{"compound": "β-FeSi2", "system": "Au on the Fe site (site 2 of 2), 1 in 8", "method": "PBEsol", "remark": "doubtful", "ΔE_sub [eV]": 3.24}
{"compound": "YZrZn2", "space_group": "Fm-3m", "method": "PBEsol", "DOS within ~0.4 eV of EF [states/eV per atom]": 0.901}
{"compound": "HfZrBi", "space_group": "Pnma", "system": "(010) facet, 7.8 Å film", "method": "HSE06", "remark": "doubtful: it includes the strain energy of another functional's geometry", "surface energy σ [J/m²]": 1.57}
{"compound": "PuAl2", "space_group": "Fd-3m", "system": "Hf substituting for Pu, 1 in 16", "method": "PBEsol", "a-axis lattice constant [Å]": 7.645, "mean distance between the dopant and its 16 nearest neighbours [Å]": 3.186, "atomic volume change ΔΩ/Ω0 [%]": -0.591}
{"compound": "MoSi2-type Au2Al", "system": "(101) facet, 12.4 Å film", "method": "HISS", "remark": "doubtful: it includes the strain energy of another functional's geometry", "surface energy σ [J/m²]": 1.29}
{"compound": "Pd8AuSn2", "space_group": "C2/m", "system": "(110) facet, 7.8 Å film", "method": "SOGGA", "DOS within ~0.2 eV of EF [states/eV per atom]": 0.512}
{"compound": "Na2ZnSiSe4", "space_group": "I-4", "system": "(100) facet, 10.0 Å film", "method": "LDA", "remark": "doubtful: it includes the strain energy of another functional's geometry", "surface energy σ [J/m²]": 0.41}
{"compound": "V4WRu", "space_group": "P4/mmm", "system": "(101) facet, 11.3 Å film", "method": "PBEsol", "surface energy σ [J/m²]": 3.31}
{"compound": "Pd3Au3Cu2", "space_group": "Immm", "method": "PBEsol", "remark": "without LO-TO splitting", "maximum zone-center phonon frequency (no LO-TO splitting) [cm-1]": 224}
{"compound": "In2Ga2As3Sb", "space_group": "Cm", "system": "(010) facet, 4.2 Å film", "method": "r²SCAN", "electron affinity [eV]": 3.58}
{"compound": "InCr4CoSe8", "space_group": "I-4m2", "system": "Br on the Se site (next to 3 Cr and 1 In), 1 in 16", "method": "PBEsol", "ΔE_sub [eV]": 0.28}
{"compound": "AgCrTiS4", "space_group": "I2_12_12_1", "system": "neutral Ag vacancy, 28-atom cell", "method": "PBEsol", "average outward displacement of the defect's nearest neighbors [Å]": -0.131, "maximum change in position of a host atom [Å]": 0.292}
{"compound": "Sr2CuO2ClBr", "space_group": "I4mm", "method": "PBEsol", "elastic tensor component C33 [GPa]": 34.06, "elastic tensor component C44 [GPa]": 25.91, "VRH Poisson's ratio": 0.225, "aggregate compressional wave velocity VP [km/s]": 4.220, "polycrystalline transverse sound velocity [km/s]": 2.515, "ΘD (elastic) [K]": 314.7}
{"compound": "ZnAlSiN3", "space_group": "P1", "method": "DD-r²SCANH", "theoretical largest energy gap near the Fermi level [eV]": 5.570, "theoretical HOMO-LUMO gap [eV]": 5.570}
{"compound": "BaMnZnSe3", "space_group": "Cmcm", "method": "r²SCAN", "remark": "not the ground state", "highest spin moment of any atom [Bohr magnetons]": 4.601}
{"compound": "TiSi3C4", "space_group": "P3m1", "method": "HSE06", "theoretical largest energy gap near the Fermi level [eV]": 1.544, "theoretical HOMO-LUMO gap [eV]": 1.544}
{"compound": "Ca4Mg3H14", "space_group": "P31m", "system": "neutral Mg vacancy, 63-atom cell, from the pure elements", "method": "HSE06", "remark": "doubtful: it includes the strain energy of another functional's geometry", "E_f [eV]": 2.73}
{"compound": "CrZn6", "space_group": "I4/mmm", "system": "Cd on the Zn site (site 1 of 2), 1 in 24", "method": "HSEsol", "DOS within ~0.4 eV of EF [states/eV per atom]": 0.273, "spin polarisation in the vicinity of the Fermi level [%]": -1.96, "net spin magnetic moment per cell [Bohr magnetons]": 0.181, "highest spin moment of any atom [Bohr magnetons]": 3.401}
{"compound": "Ru4Ni3", "space_group": "C2/m", "system": "(100) facet, 8.5 Å film", "method": "MS-PBEl", "remark": "doubtful: it includes the strain energy of another functional's geometry", "surface energy σ [J/m²]": 3.01}
{"compound": "TiCrMnAl", "space_group": "F-43m", "system": "(110) facet, 8.4 Å film", "method": "LDA", "magnetization M [Bohr magnetons per atom]": 0.98}
{"compound": "EuOBr", "space_group": "P4/nmm", "system": "(100) facet, 9.9 Å film", "method": "HSE06", "magnetization M [Bohr magnetons per atom]": 2.00}
{"compound": "Y6In2C", "space_group": "Fm-3m", "system": "N substituting for C, 1 in 4", "method": "r²SCAN", "DOS within ~0.4 eV of EF [states/eV per atom]": 0.709}
{"compound": "In3GaAs4", "space_group": "Pm-3m", "method": "HSE06", "remark": "doubtful: the cell and its end members may not have kept one structure", "energy of mixing ΔE_mix (reference states: InAs and GaAs, both in space group Fm-3m) [meV atom⁻¹]": 29.34}
{"compound": "Ca4Zn3Sn", "space_group": "R-3m", "system": "(10-10) facet, 7.5 Å film", "method": "HSE06", "theoretical bandgap [eV]": 0.00}
{"compound": "MoIr5RhGa", "space_group": "Pmmm", "method": "OFR2", "ΔHf [eV per atom]": -0.29}
{"compound": "MgLa2Pt3Zn4", "space_group": "P-4m2", "system": "neutral native Zn interstitial, 30-atom cell", "method": "PBEsol", "DOS within ~0.4 eV of EF [states/eV per atom]": 0.502}
{"compound": "Ti2Mo3", "space_group": "R-3m", "method": "MGGAC", "DOS within ~0.4 eV of EF [states/eV per atom]": 0.970}
{"compound": "CuAl2-type AgIn2", "method": "TM", "DOS within ~0.4 eV of EF [states/eV per atom]": 0.384}
{"compound": "RbKSn2Bi2", "space_group": "P3m1", "method": "MGGAC", "theoretical largest energy gap near the Fermi level [eV]": 0.351, "theoretical HOMO-LUMO gap [eV]": 0.351}
{"compound": "CaCo2Si2", "system": "(100) film, about 10 Å thick", "method": "r²SCAN", "work function [eV]": 4.12}
{"compound": "LaPtPdIn", "space_group": "P6_3mc", "system": "(10-10) facet, 8.0 Å film", "method": "HSE06", "DOS within ~0.2 eV of EF [states/eV per atom]": 0.475}
{"compound": "CoCu", "space_group": "P4/nmm", "method": "PBEsol", "a-axis lattice constant [Å]": 3.561, "unit-cell edge length c [Å]": 6.872, "theoretical density [g/cc]": 9.335, "average nearest-neighbor distance [Å]": 2.434, "minimum nearest-neighbour distance [Å]": 2.393}